Calculated properties

Calculations on CaCoOS (Pmmm) with MACE-MPA-0 (machine-learned potential) (remark: doubtful: it relaxed to a cell whose proportions differ from the given one's by over 8%) yield a min. optical phonon freq. at Γ (imag. as negative) of -152.4 1/cm.
Calculations on α-GaN (under biaxial strain of +3% in the (0001) plane) with GGA-PBEsol yield a min. optical phonon freq. at Γ (imag. as negative) of 139.6 1/cm, a mean clamped-ion dielectric constant of 6.138 and a mean long-wavelength refractive index of 2.478. In experiments on unstrained GaN (wurtzite, P63mc), the electronic permittivity is 5.35 (high-frequency) and the refractive index is 2.33 (visible range).